Computed values

compound, space group, case, method, result
Nb₃Sn₂Ta, No. 38, -, optB88-vdW, electronic DOS in a window of about ±0.2 eV centered on the Fermi energy 0.471 states/eV per atom
CoZr₃, No. 63, shear strain of +1.5% between the [010] and [001] directions, r²SCAN, electronic DOS in a window of about ±0.2 eV centered on the Fermi energy 1.169 states/eV per atom; E(ε) − E(0) 0.570 meV atom⁻¹; σ_shear 0.622 GPa
CaScSe₂, No. 166, -, r²SCAN+SOC, electronic DOS in a window of about ±0.2 eV centered on the Fermi energy 0.488 states/eV per atom; average Fermi velocity 4.611 10⁵ m/s
A15 GeNb₃, -, uniaxial strain ε = -1.5% along [001], HSE, electronic DOS in a window of about ±0.2 eV centered on the Fermi energy 0.889 states/eV per atom
Rh2CdHg3, Cmmm, "+3% uniaxial strain along [010], other dimensions held", HSE, electronic DOS in a window of about ±0.2 eV centered on the Fermi energy 0.275 states/eV per atom; E(ε) − E(0) 7.322 meV atom⁻¹; longitudinal stress in uniaxial tension (+) or compression (−) 4.111 GPa
Rh2In2Sn, P-3m1, -, LDA (VWN), electronic DOS in a window of about ±0.2 eV centered on the Fermi energy 0.457 states/eV per atom
GeSi₃, No. 9, uniaxial strain ε = -1.5% along [100], MS-B86bl, electronic DOS in a window of about ±0.2 eV centered on the Fermi energy 0.064 states/eV per atom
C49 HfSi₂, No. 63, +1% (010) biaxial strain, GGA-PBEsol, electronic DOS in a window of about ±0.2 eV centered on the Fermi energy 0.243 states/eV per atom; E(ε) − E(0) 3.001 meV atom⁻¹; avg. in-plane stress (+ = tension) 2.966 GPa
La₂PtSe, No. 166, -, SOGGA, electronic DOS in a window of about ±0.2 eV centered on the Fermi energy 0.638 states/eV per atom
Mo₂V₅, No. 139, under 10 GPa pressure, AM05, electronic DOS in a window of about ±0.2 eV centered on the Fermi energy 1.138 states/eV per atom
AlZn, No. 8, -, WC, electronic DOS in a window of about ±0.2 eV centered on the Fermi energy 0.314 states/eV per atom
C₄MoTi₂Zr, No. 47, -, r²SCAN+SOC, electronic DOS in a window of about ±0.2 eV centered on the Fermi energy 0.366 states/eV per atom
BaCa₂IrLa, No. 123, at the lattice parameters of BaCa₂LaNi, HSE, electronic DOS in a window of about ±0.2 eV centered on the Fermi energy 0.673 states/eV per atom
LuTe, No. 187, at the lattice parameters of ZrTe, DFT-LDA, electronic DOS in a window of about ±0.2 eV centered on the Fermi energy 0.920 states/eV per atom; average Fermi velocity 3.918 10⁵ m/s
BaCu₂Mg₂, No. 139, uniaxial strain ε = +1.5% along [001], r²SCAN, electronic DOS in a window of about ±0.2 eV centered on the Fermi energy 0.533 states/eV per atom
cubic BaFeO₃, -, under 3 GPa pressure, HSE, electronic DOS in a window of about ±0.2 eV centered on the Fermi energy 0.088 states/eV per atom; spin polarization around the Fermi energy 100 %; largest on-site spin moment 3.696 μB